Calculated properties

the gas-phase dissociation C2H3Cl⁺ → C2H3⁺ + Cl, parent molecule: chloroethylene; ωB97M-V//ωB97X-D3(BJ) (remark: not checked against measurements); dissociation energy at 0 K 2.78 eV
loss of neutral CF₃ from SiH₂(CF₃)⁻ to form SiH₂⁻ in the gas phase; ωB97M-V//ωB97X-D3(BJ) (remark: not checked against measurements); dissociation energy at 0 K 3.88 eV
gas-phase dissociation GaMe(hfac)⁺ → GaMe⁺ + hfac, hfac: hexafluoroacetylacetonato; ωB97M-V//ωB97X-D3(BJ) (remark: not checked against measurements); dissociation energy at 0 K 4.38 eV
gas-phase dissociation Y(vinyl)Cl2⁻ → Y(vinyl)Cl⁻ (rearranged) + Cl; ωB97M-V//ωB97X-D3(BJ) (remark: not checked against measurements); dissociation energy at 0 K 5.43 eV
gas-phase dissociation AlHMe2⁺ → AlMe2 + H⁺; ωB97M-V//ωB97X-D3(BJ) (remark: not checked against measurements); dissociation energy at 0 K 7.94 eV
gas-phase dissociation ZrCl(NMe2)2⁺ → Zr(NMe2)2 + Cl⁺; ωB97M-V//ωB97X-D3(BJ) (remark: not checked against measurements; a ground state's spin is unsure; spin-contaminated); dissociation energy at 0 K 12.50 eV
gas-phase dissociation InCl2(OMe)⁻ → InCl2 + OCH3⁻; ωB97M-V//ωB97X-D3(BJ) (remark: not checked against measurements); dissociation energy at 0 K 3.49 eV
PH₃ loss from the weakly bound gas-phase complex SiCl₂(PH₃)⁻ to give SiCl₂⁻; ωB97M-V//ωB97X-D3(BJ) (remark: not checked against measurements); dissociation energy at 0 K 0.16 eV